First-principles data

[r2SCAN meta-GGA] Ta4NbC4 (tantalum niobium carbide) (I4/m): density = 13.12 g/cm³, energy above competing phases = 11 meV/atom, cohesive energy = 8.30 eV/atom, states at Fermi level = 0.34 per eV per atom
[revTPSS] Mg3Si2 (magnesium silicide) (P4/mbm): density = 2.25 g/cm³, states at Fermi level = 0.25 per eV per atom
[r2SCAN meta-GGA] TmAlSi (thulium aluminum silicide) (Cmcm): density = 6.60 g/cm³, energy above competing phases = -8 meV/atom, states at Fermi level = 0.27 per eV per atom
[r2SCAN meta-GGA] CaGaGeH (P3m1): density = 4.36 g/cm³, energy above competing phases = -21 meV/atom, cohesive energy = 3.31 eV/atom
[r2SCAN meta-GGA] HgCd4S5 (mercury cadmium sulfide) (R3m): density = 5.29 g/cm³, energy above competing phases = 10 meV/atom, cohesive energy = 2.63 eV/atom; vs experimental value: HgCd4S5 (phase not stated): density 5.492 g/cm³ (orthorhombic, calculated from X-ray cell)
[r²SCAN+rVV10] Cd3Te2Se (Cc): density = 5.74 g/cm³, energy above competing phases = 7 meV/atom, cohesive energy = 2.53 eV/atom
[r2SCAN meta-GGA] Ta4GaB (tantalum gallium boride) (Cmcm): density = 14.72 g/cm³, energy above competing phases = 153 meV/atom, cohesive energy = 7.15 eV/atom, states at Fermi level = 0.51 per eV per atom
[DFT (PBEsol)] FeCo3B4 (Pm): density = 7.57 g/cm³, energy above competing phases = 14 meV/atom, states at Fermi level = 0.47 per eV per atom
[r2SCAN meta-GGA] Hf2ZrN4 (hafnium zirconium nitride) (Fd-3m): density = 8.97 g/cm³, energy above competing phases = 18 meV/atom, cohesive energy = 7.20 eV/atom
[r2SCAN meta-GGA] WB4 (tungsten boride) (P63/mmc): density = 9.13 g/cm³, energy above competing phases = 8 meV/atom, cohesive energy = 6.79 eV/atom, states at Fermi level = 0.09 per eV per atom
[r2SCAN meta-GGA] GeSe2 (Fdd2): density = 4.17 g/cm³, energy above competing phases = -26 meV/atom, cohesive energy = 3.29 eV/atom; vs experimental value: GeSe2 (orthorhombic): density 4.345 g/cm³; GeSe2 (phase not stated): cohesive energy 3.14 eV per atom (heats of formation)
[r2SCAN meta-GGA] Th-Cu-Sn compound ThCu2Sn2 (P4/nmm): density = 9.54 g/cm³, energy above competing phases = 12 meV/atom, cohesive energy = 4.42 eV/atom, states at Fermi level = 0.22 per eV per atom
[r²SCAN+rVV10] AgHg2InSe4 (silver mercury indium selenide) (Cm): density = 6.93 g/cm³, energy above competing phases = 29 meV/atom, cohesive energy = 2.61 eV/atom
[r2SCAN meta-GGA] Ti3Pd12Hg (P4/mmm): density = 11.12 g/cm³, energy above competing phases = -5 meV/atom, cohesive energy = 4.55 eV/atom, states at Fermi level = 0.31 per eV per atom
[r2SCAN meta-GGA] Cu-Al compound Cu7Al (Fm-3m): density = 8.32 g/cm³, energy above competing phases = 9 meV/atom, cohesive energy = 3.95 eV/atom, states at Fermi level = 0.25 per eV per atom
[r²SCAN+rVV10] LaIn7Se20 (lanthanum indium selenide) (Cm): density = 5.38 g/cm³, energy above competing phases = 96 meV/atom, cohesive energy = 3.29 eV/atom
[r2SCAN meta-GGA] La-Ru-Zn compound La2RuZn (P21/m): density = 7.26 g/cm³, energy above competing phases = 68 meV/atom, cohesive energy = 4.22 eV/atom, states at Fermi level = 0.76 per eV per atom
[r2SCAN meta-GGA] Ba3Nb2O8 (barium niobium oxide) (R-3), spin polarisation off: density = 5.31 g/cm³, cohesive energy = 6.37 eV/atom
[r2SCAN meta-GGA] Pr-Pt compound Pr2Pt3 (Cmce): density = 12.93 g/cm³, energy above competing phases = 32 meV/atom, states at Fermi level = 0.46 per eV per atom
[r2SCAN meta-GGA] Ta2V3C4 (tantalum vanadium carbide) (C2/m): density = 9.76 g/cm³, energy above competing phases = 89 meV/atom, cohesive energy = 7.28 eV/atom, states at Fermi level = 0.41 per eV per atom
[r2SCAN meta-GGA] Cr-Mn-Ga compound Cr3MnGa2 (P4mm): density = 6.93 g/cm³, energy above competing phases = 39 meV/atom, cohesive energy = 3.31 eV/atom, states at Fermi level = 0.54 per eV per atom
[r2SCAN meta-GGA] Zr-Ag-Ga compound Zr31AgGa16 (Fmm2): density = 6.91 g/cm³, energy above competing phases = 26 meV/atom, cohesive energy = 5.18 eV/atom, states at Fermi level = 0.79 per eV per atom
[r²SCAN+rVV10] Ag16Hg7TiSn8Se32 (Cm): density = 6.32 g/cm³, energy above competing phases = 40 meV/atom, cohesive energy = 3.02 eV/atom
[r²SCAN+rVV10] AgPb27Ti2O33 (P1): density = 9.20 g/cm³, energy above competing phases = 84 meV/atom, cohesive energy = 4.39 eV/atom
[r2SCAN meta-GGA] In12IrV3O28 (Cm): density = 6.80 g/cm³, energy above competing phases = 73 meV/atom, cohesive energy = 4.81 eV/atom
[r2SCAN meta-GGA] HfTa3N6 (hafnium tantalum nitride) (P21/m): density = 13.14 g/cm³, energy above competing phases = 52 meV/atom, cohesive energy = 7.27 eV/atom, states at Fermi level = 0.13 per eV per atom
[r²SCAN+rVV10] NbTe3 (niobium telluride) (Cmcm): density = 7.33 g/cm³, energy above competing phases = 18 meV/atom, cohesive energy = 3.96 eV/atom, states at Fermi level = 0.41 per eV per atom
[r2SCAN meta-GGA] Hf6Fe5Ir (Cmmm): density = 13.45 g/cm³, energy above competing phases = 54 meV/atom, cohesive energy = 6.03 eV/atom, states at Fermi level = 0.34 per eV per atom
[r2SCAN meta-GGA] Ti-Mn-Ni-Al compound TiMn8Ni9Al18 (C2/m): density = 5.37 g/cm³, energy above competing phases = 18 meV/atom, cohesive energy = 4.30 eV/atom, states at Fermi level = 0.40 per eV per atom
[r²SCAN+rVV10] Rb2TiTe2Se (Cmc21): density = 4.09 g/cm³, energy above competing phases = 54 meV/atom, cohesive energy = 3.56 eV/atom
[r²SCAN+rVV10] Pb31CrSe32 (lead chromium selenide) (Fmm2): density = 8.15 g/cm³, energy above competing phases = 16 meV/atom, cohesive energy = 3.57 eV/atom
[r²SCAN+rVV10] AgRhTe4 (P2/m): density = 7.60 g/cm³, energy above competing phases = 27 meV/atom, cohesive energy = 3.38 eV/atom, states at Fermi level = 0.34 per eV per atom